Q: What does HSE06 hybrid DFT give for a vacancy–germanium defect pair (V_O–Ge_Al) in α-Al₂O₃ [R3̄c, No. 167] (charge -2, spin 1/2, about C1 symmetry, nucleus: Al with 5 O at 1.87 to 2.05 Å, 2.34 Å from the atom with the most spin) (remark: the isotropic part lacks core polarization)?
A: The isotropic ²⁷Al HFCC is 38.0 MHz and the ²⁷Al anisotropic hyperfine constant b (A∥ = a + 2b) is 4.03 MHz.